Calculated properties

At the WC level, intermetallic MgZr4Cu in P4/mmm, #123 shows a DOS within ~0.4 eV of EF of 0.871 states/eV per atom.
According to DFT-HSE06, Zr incorporated on the Ca sublattice (Zr_Ca) in intermetallic CaYAu2Ga4 in Amm2, #38 (1 out of 4) has a substitutional energy of 0.56 eV.
At the SOGGA level, a (100) slab of Cs2AgCuBr6 (cesium silver copper bromide) in I4/mmm, #139 (11.1 Å thin film) shows an EA of 5.69 eV.
At the HSE06+D3 level, a sheet of Hf4TiSSe9 in Cm (1 layer) shows an energy of cleavage of 0.25 J/m2.
According to WC, Ge incorporated on the Si sublattice (Ge_Si) in Hf3Si (hafnium silicide) in Pm-3n, #223 (25% Ge substitution) has a DOS within ~0.4 eV of EF of 1.060 states/eV per atom.
According to r2SCAN+SOC, orthorhombic neptunium (001) (3.5 Å thin film) has an E_vac − EF of 3.13 eV.
According to WC, intermetallic TaCoCuAl (110) in F-43m, #216 (6.3 Å thin film) (remark: doubtful: it includes the strain energy of another functional's geometry) has a surface energy σ of 2.47 J/m2.
At the DFT-PBEsol level, Cs incorporated on the K sublattice (Cs_K) in K2LiNiF6 (potassium lithium nickel fluoride) in Fm-3m, #225 (1 out of 6) shows a maximum spin magnetic moment on a single atom of 0.887 μB.
According to DFT-HSE06, intermetallic ScZr4Co5 (110) in P4/mmm, #123 (8.9 Å thin film) has a computed electronic band gap of 0.00 eV.
At the DFT-r2SCAN level, Hf4TaMo3Ge4 (hafnium tantalum molybdenum germanide) in Pm, #6 shows an atomic volume of 17.3 Å3/atom.
At the DFT (LDA) level, a neutral missing Al atom (V_Al) (next to 4 S) in AlPS2Se2 in P222, #16 (24-atom simulation cell) shows a M_tot per cell of 1 μB and a maximum spin magnetic moment on a single atom of 0.463 μB.
At the DFT-PBEsol level, MgLa2N2 (magnesium lanthanum nitride) in I4/mmm, #139 shows a lowest zone-center optical phonon frequency (negative if imaginary) of 111.9 cm⁻¹.
According to WC, SnGePb3Si3 in Cm, #8 has a DOS within ~0.4 eV of EF of 0.180 states/eV per atom.
According to DFT-HSE06, a (10-10) slab of BaNi2Ge (barium nickel germanide) in P6_3/mmc, #194 (10.7 Å thin film) (remark: doubtful) has a DOS within ~0.2 eV of EF of 0.461 states/eV per atom.
According to optB88-vdW, intermetallic NbV2Mo in P4/mmm, #123 has a DOS within ~0.2 eV of EF of 1.290 states/eV per atom and a Fermi velocity averaged over the Fermi surface of 3.953 10⁵ m/s.
At the DFT-r2SCAN level, Pd incorporated on the Rh sublattice (Pd_Rh) (site 2 of 4) in intermetallic Ca3Rh8In in R3m, #160 (1 out of 32) shows a substitutional energy of -0.43 eV.